First-principles data

rock-salt EuTe / AM05 / transverse optical phonon frequency at the Γ point 120 cm⁻¹ [observed: zone-centre TO phonon = 102.3 cm⁻¹ (IR measurements)]
rock-salt MgS (space group Fm-3m, No. 225) / RPBE / transverse optical phonon frequency at the Γ point 210 cm⁻¹ [observed: zone-centre TO phonon = 251 cm⁻¹ (NaCl type)]
K3SbS4 (space group Cmc21) / r2SCAN+D4 (remark: the highest polar mode's) / transverse optical phonon frequency at the Γ point 375 cm⁻¹
Ag2WO4 (space group Pnn2) / DFT-PBEsol (remark: the highest polar mode's) / transverse optical phonon frequency at the Γ point 864 cm⁻¹
magnesium silicide (Mg₂Si) (space group Fm-3m, No. 225) / MS2 / transverse optical phonon frequency at the Γ point 284 cm⁻¹ [observed: zone-centre TO phonon = 278 cm⁻¹ (infrared absorption maximum)]
galena (PbS) (space group Fm-3m) / MS2 / transverse optical phonon frequency at the Γ point 63.4 cm⁻¹ [observed: zone-centre TO phonon = 67 cm⁻¹ (NaCl type, 77 K)]
zinc-blende InAs (space group F-43m) / vdW-DF-cx / transverse optical phonon frequency at the Γ point 208 cm⁻¹ [observed: zone-centre TO phonon = 27.1 meV (300 K)]
2H-WSe₂ / DFT (r2SCAN) (remark: the highest polar mode's) / transverse optical phonon frequency at the Γ point 307 cm⁻¹
spinel ZnCr2S4 (space group Fd-3m) / r2SCAN+D4 (remark: the highest polar mode's) / transverse optical phonon frequency at the Γ point 377 cm⁻¹
chalcopyrite ZnSnP2 (space group I-42d) / RPBE (remark: the highest polar mode's) / transverse optical phonon frequency at the Γ point 329 cm⁻¹
rock-salt LiBr (space group Fm-3m) / PET-OMat, harmonic, on a structure that the potential relaxed and DFT didn't / transverse optical phonon frequency at the Γ point 144 cm⁻¹ [observed: zone-centre TO phonon = 170.9 cm⁻¹ (300 K)]
CsCl-type CsBr (space group Pm-3m, No. 221) / DFT (r2SCAN) / transverse optical phonon frequency at the Γ point 69.0 cm⁻¹ [observed: zone-centre TO phonon = 77 cm⁻¹ (CsCl structure, 298 K, IR reflectivity analysis)]